DFT results

Formula, Symmetry, Case, Functional, Result
NiAs₂ (nickel diarsenide), -, "(111) slab, ~10 Å thick, outermost As replaced by Bi", DFT (PBEsol), work function Φ 4.0 eV
rhombohedral GeMgO₆SnTi, No. 146, -, r2SCAN meta-GGA, cell volume per atom 12 Å³ per atom
rhombohedral ordered Mg₀.₅Zn₀.₅O, No. 160, "(112̄0) surface plane, 8.0 Å slab", DFT-LDA, ionization energy 5.7 eV
monoclinic AlN₂OTa, No. 9, "(010) surface plane, 9.2 Å slab", MACE-MPA-0+D3(BJ) (machine-learned potential), surface energy γ 1.6 J/m2